DFT results

wurtzite GaN(0001) thin film sandwiched between MoSi2(110) electrodes under short-circuit conditions, 8 cation planes thick, tetragonal MoSi2 strained to fit the film, single domain | r²SCAN+rVV10 (remark: not checked against measurements; the electrode is strained by up to 5.8%; an electrode reconstructed; an interface reacted) | out-of-plane polarization change ΔPz from the layered hexagonal phase to the film-center structure at zero field: 135.2 μC/cm2 | D at the film center: 137.1 μC/cm2 | mid-film ε⊥ (vs. bulk clamped to the film's in-plane lattice): 0.0 %
short-circuited TiN(111)/Hf0.5Zr0.5O2(001)/TiN(111) capacitor with a polar Pca2_1 film and Ti-terminated electrodes, 8 cation layers thick, ordered alloy, rock-salt TiN strained to match the film, abrupt interfaces, single domain, polarization referenced to cubic fluorite, 1/6 extra O per outermost cation at the top interface, polarization pointing away from that interface | r²SCAN+rVV10 (remark: not checked against measurements; the film became distorted at an interface) | zero-field Pz of the mid-film structure (cubic fluorite reference): 50.4 μC/cm2 | D at the film center: 49.7 μC/cm2 | mid-film ε⊥ (vs. bulk clamped to the film's in-plane lattice): 0.2 % | average out-of-plane polar displacement of cations relative to anions in the bulk: 0.29 Å
(0001)-oriented wurtzite Al0.67Sc0.33N between shorted (110)-oriented molybdenum electrodes, 8-cation-plane alloy film, zigzag-chain minority-cation order, Mo (bcc) strained to match, abrupt contacts, single-domain state | r²SCAN+rVV10 (remark: not checked against measurements) | out-of-plane polarization change ΔPz from the layered hexagonal phase to the film-center structure at zero field: 109.1 μC/cm2 | D at the film center: 110.1 μC/cm2 | mid-film ε⊥ (vs. bulk clamped to the film's in-plane lattice): 0.4 % | average out-of-plane polar displacement of cations relative to anions in the bulk: 0.50 Å
wurtzite-type Al0.67Sc0.33N(0001) capacitor with Rh-terminated RhAl(001) electrodes at zero bias, thickness 8 cation layers, zigzag-chain ordering of the minority cation, RhAl in the CsCl structure strained to the film's in-plane lattice, single domain, abrupt interfaces | r²SCAN+rVV10 (remark: not checked against measurements; the electrode is strained by up to 5.3%) | out-of-plane polarization change ΔPz from the layered hexagonal phase to the film-center structure at zero field: 100.0 μC/cm2 | D at the film center: 97.3 μC/cm2 | mid-film ε⊥ (vs. bulk clamped to the film's in-plane lattice): -0.6 %
(0001)-oriented wurtzite Ga0.67Sc0.33N between shorted (111)-oriented aluminum electrodes, 8 cation planes thick, ordered alloy with zigzag chains of the rarer cation, fcc Al strained to fit the film, single domain | r²SCAN+rVV10 (remark: not checked against measurements; an electrode reconstructed; an interface reacted) | out-of-plane polarization change ΔPz from the layered hexagonal phase to the film-center structure at zero field: 116.8 μC/cm2 | D at the film center: 117.6 μC/cm2 | mid-film ε⊥ (vs. bulk clamped to the film's in-plane lattice): 0.2 %
a shorted capacitor of wurtzite Ga0.67Sc0.33N (0001) between Ta-ended TaN(111) electrodes, 8 cation planes thick, ordered alloy with zigzag chains of the rarer cation, rock-salt TaN strained to fit the film, single domain | r²SCAN+rVV10 (remark: not checked against measurements; the electrode is strained by up to 6.5%; an interface reacted) | out-of-plane polarization change ΔPz from the layered hexagonal phase to the film-center structure at zero field: 112.2 μC/cm2 | D at the film center: 110.0 μC/cm2 | mid-film ε⊥ (vs. bulk clamped to the film's in-plane lattice): 0.3 %
a shorted capacitor of tetragonal (P4mm) PbTiO3 (001) between Pt(001) electrodes, 17 cation planes thick, ending in TiO2, at -3% biaxial strain, fcc Pt strained to fit the film, abrupt single-domain model | r²SCAN+rVV10 (remark: not checked against measurements) | zero-field polarization Pz of the local structure in the middle of the film: 119.5 μC/cm2 | D at the film center: 119.8 μC/cm2 | mid-film ε⊥ (vs. bulk clamped to the film's in-plane lattice): 0.5 % | average out-of-plane polar displacement of cations relative to anions in the bulk: 0.60 Å
P4mm BaTiO3(001) slab between two RuO2-terminated SrRuO3(001) electrodes held at the same potential, thickness 25 cation planes, terminated by BaO, SrRuO3 in the cubic perovskite structure strained to match the ferroelectric, abrupt junctions, single-domain state | r²SCAN+rVV10 (remark: not checked against measurements; a band edge is near the Fermi level in r2SCAN+rVV10, so carriers may spill into the film) | zero-field polarization Pz of the local structure in the middle of the film: 26.6 μC/cm2
capacitor stack at 0 V (film: wurtzite AlN (0001), both electrodes: B-terminated TiB2 (0001)), monodomain ferroelectric 8 cation layers thick, AlB2-type TiB2 constrained to its in-plane lattice, abrupt interfaces | r²SCAN+rVV10 (remark: not checked against measurements) | out-of-plane polarization change ΔPz from the layered hexagonal phase to the film-center structure at zero field: 138.3 μC/cm2 | D at the film center: 141.2 μC/cm2 | mid-film ε⊥ (vs. bulk clamped to the film's in-plane lattice): 0.3 % | average out-of-plane polar displacement of cations relative to anions in the bulk: 0.59 Å
a shorted capacitor of polar (Pca21) Hf0.5Zr0.5O2 (001) between Mo(110) electrodes, 8 cation planes thick, ordered alloy, bcc Mo strained to fit the film, abrupt single-domain model, polarization counted from cubic fluorite, with La in place of all the outermost cations and 1/2 O removed for each outermost cation at its top interface, polarized toward the top interface | r²SCAN+rVV10 (remark: not checked against measurements) | zero-field Pz of the mid-film structure (cubic fluorite reference): 52.9 μC/cm2 | D at the film center: 52.7 μC/cm2 | mid-film ε⊥ (vs. bulk clamped to the film's in-plane lattice): 0.1 % | average out-of-plane polar displacement of cations relative to anions in the bulk: 0.29 Å
FE BaTiO3 (tetragonal, P4mm, (001) orientation) between the Ni-terminated faces of two NiAl(001) electrodes shorted together, ferroelectric thickness 17 cation layers, TiO2 terminal planes, CsCl-structure NiAl contacts strained to match the film, ideally abrupt interfaces, one domain | r²SCAN+rVV10 (remark: not checked against measurements; carriers spilled into the film in r2SCAN+rVV10, so barriers and fields reflect a pinned band edge, not the interface) | zero-field polarization Pz of the local structure in the middle of the film: 27.2 μC/cm2 | D at the film center: 26.6 μC/cm2
shorted TiC/KNbO3/TiC ferroelectric capacitor (tetragonal P4mm film, all layers (001)-oriented), 17 cation planes thick, ending in NbO2, rock-salt TiC strained to fit the film, abrupt single-domain model | r²SCAN+rVV10 (remark: not checked against measurements; the electrode is strained by up to 8.1%; carriers spilled into the film in r2SCAN+rVV10, so barriers and fields reflect a pinned band edge, not the interface) | zero-field polarization Pz of the local structure in the middle of the film: 30.3 μC/cm2
a shorted capacitor of polar (Pca21) Hf0.5Zr0.5O2 (111) between Ru(0001) electrodes, 6 cation planes thick, ordered alloy, hcp Ru strained to fit the film, abrupt single-domain model, polarization counted from cubic fluorite, with 1 O removed for each outermost cation at its top interface, polarized toward the top interface | r²SCAN+rVV10 (remark: not checked against measurements) | zero-field Pz of the mid-film structure (cubic fluorite reference): 27.3 μC/cm2 | D at the film center: 26.4 μC/cm2 | mid-film ε⊥ (vs. bulk clamped to the film's in-plane lattice): 0.2 % | average out-of-plane polar displacement of cations relative to anions in the bulk: 0.17 Å
wurtzite-type Ga0.67Sc0.33N(0001) capacitor with N-terminated TiN(111) electrodes at zero bias, 8 cation layers thick, ordered alloy with minority cations in zigzag chains, rock-salt TiN strained to match the film, abrupt interfaces, single domain | r²SCAN+rVV10 (remark: not checked against measurements) | out-of-plane polarization change ΔPz from the layered hexagonal phase to the film-center structure at zero field: 112.0 μC/cm2 | D at the film center: 110.2 μC/cm2 | mid-film ε⊥ (vs. bulk clamped to the film's in-plane lattice): -0.1 % | average out-of-plane polar displacement of cations relative to anions in the bulk: 0.58 Å
short-circuited Pd(001)/KNbO3(001)/Pd(001) capacitor with a tetragonal P4mm film, 16 cation planes thick, ending in NbO2 below and KO above, fcc Pd strained to fit the film, abrupt single-domain model, polarized toward the top interface | r²SCAN+rVV10 (remark: not checked against measurements; carriers spilled into the film in r2SCAN+rVV10, so barriers and fields reflect a pinned band edge, not the interface) | zero-field polarization Pz of the local structure in the middle of the film: 41.2 μC/cm2 | D at the film center: 42.0 μC/cm2
capacitor stack at 0 V (film: wurtzite Al0.67Sc0.33N (0001), both electrodes: N-terminated WN (0001)), thickness 8 cation layers, zigzag-chain ordering of the minority cation, WN in the NiAs structure strained to the film's in-plane lattice, single domain, abrupt interfaces | r²SCAN+rVV10 (remark: not checked against measurements; an electrode reconstructed; a band edge is near the Fermi level in r2SCAN+rVV10, so carriers may spill into the film) | out-of-plane polarization change ΔPz from the layered hexagonal phase to the film-center structure at zero field: 108.7 μC/cm2 | D at the film center: 109.8 μC/cm2
(001)-oriented polar orthorhombic Hf0.5Zr0.5O2 (space group Pca2_1) between short-circuited (110)-oriented tungsten electrodes, t = 8 cation layers, cation-ordered, W (bcc) strained to lattice-match the film, abrupt monodomain model, P = 0 for cubic fluorite, upper interface with Al on every outermost cation site and 1/2 V_O per site, P up (toward the upper interface) | r²SCAN+rVV10 (remark: not checked against measurements) | zero-field Pz of the mid-film structure (cubic fluorite reference): 55.0 μC/cm2 | D at the film center: 54.7 μC/cm2 | mid-film ε⊥ (vs. bulk clamped to the film's in-plane lattice): -0.1 % | average out-of-plane polar displacement of cations relative to anions in the bulk: 0.29 Å
short-circuited TiN(111)/ZrO2(001)/TiN(111) capacitor with a polar Pca2_1 film and Ti-terminated electrodes, 8 cation layers thick, TiN (NaCl structure) strained to the film's in-plane lattice, single-domain state, abrupt interfaces, polarization zero at cubic fluorite | r²SCAN+rVV10 (remark: not checked against measurements; a band edge is near the Fermi level in r2SCAN+rVV10, so carriers may spill into the film) | zero-field Pz of the mid-film structure (cubic fluorite reference): 46.1 μC/cm2 | D at the film center: 44.4 μC/cm2
Mo(110)/m-ZrO2(001) (P21/c)/Mo(110) capacitor under short-circuit boundary conditions, 8 cation planes thick, clamped to the polar phase's lattice, twofold axis a along the polar phase's long axis, bcc Mo strained to fit the film, abrupt single-domain model | r²SCAN+rVV10 (remark: not checked against measurements) | zero-field Pz of the mid-film structure (cubic fluorite reference): 0.5 μC/cm2 | D at the film center: 0.6 μC/cm2 | mid-film ε⊥ (vs. bulk clamped to the film's in-plane lattice): 0.4 %
ferroelectric orthorhombic (Pca2_1) HfO2(001) sandwiched between short-circuited Co-terminated CoSi2(001) electrodes, 8 cation layers thick, fluorite-type CoSi2 strained to match the film, abrupt interfaces, single domain, polarization relative to cubic fluorite | r²SCAN+rVV10 (remark: not checked against measurements; the electrode is strained by up to 5.6%) | zero-field Pz of the mid-film structure (cubic fluorite reference): 67.6 μC/cm2 | D at the film center: 70.8 μC/cm2 | mid-film ε⊥ (vs. bulk clamped to the film's in-plane lattice): -0.5 %
P4mm KNbO3(001) slab between two VO2-terminated SrVO3(001) electrodes held at the same potential, thickness 17 cation planes, terminated by KO, SrVO3 in the cubic perovskite structure strained to match the ferroelectric, abrupt junctions, single-domain state | r²SCAN+rVV10 (remark: not checked against measurements; carriers spilled into the film in r2SCAN+rVV10, so barriers and fields reflect a pinned band edge, not the interface) | zero-field polarization Pz of the local structure in the middle of the film: 35.6 μC/cm2
a shorted capacitor of tetragonal (P4mm) KNbO3 (001) between VN(001) electrodes, 17 cation planes thick, ending in KO, rock-salt VN strained to fit the film, abrupt single-domain model, polarity named as it started | r²SCAN+rVV10 (remark: not checked against measurements; the film lost most of its polarization as it relaxed; carriers spilled into the film in r2SCAN+rVV10, so barriers and fields reflect a pinned band edge, not the interface) | zero-field polarization Pz of the local structure in the middle of the film: 4.9 μC/cm2
a shorted capacitor of tetragonal (P4mm) PbTiO3 (001) between SrO-ended SrIrO3(001) electrodes, 17 cation planes thick, ending in TiO2, cubic perovskite SrIrO3 strained to fit the film, abrupt single-domain model | r²SCAN+rVV10 (remark: not checked against measurements; carriers spilled into the film in r2SCAN+rVV10, so barriers and fields reflect a pinned band edge, not the interface) | zero-field polarization Pz of the local structure in the middle of the film: 55.1 μC/cm2 | D at the film center: 52.3 μC/cm2
(0001)-oriented wurtzite AlN between shorted (110)-oriented tantalum electrodes, MFM stack with abrupt interfaces, single-domain FE of 8 cation layers, BCC tantalum strained to the FE lattice | r²SCAN+rVV10 (remark: not checked against measurements) | out-of-plane polarization change ΔPz from the layered hexagonal phase to the film-center structure at zero field: 137.1 μC/cm2 | D at the film center: 138.7 μC/cm2 | mid-film ε⊥ (vs. bulk clamped to the film's in-plane lattice): 0.2 % | average out-of-plane polar displacement of cations relative to anions in the bulk: 0.59 Å